First-principles data

Formula	Case	Method	Remark	Energy relative to the wurtzite phase [meV per formula unit]
Ca/Ti co-substituted Al0.67Sc0.33N in the layered hexagonal phase, kept flat, with cation-site fractions of 4.17% and 4.17%, respectively	zero pressure, one Al28Sc16Ti2Ca2N48 SQS	HSE06 on r2SCAN+rVV10 geometries	not checked against measurements	55.0
Ca/Sn co-substituted AlN in the layered hexagonal phase, kept flat, with cation-site fractions of 25% and 25%, respectively	zero pressure, one Al24Ca12Sn12N48 SQS	DFT-r2SCAN	not checked against measurements	215.7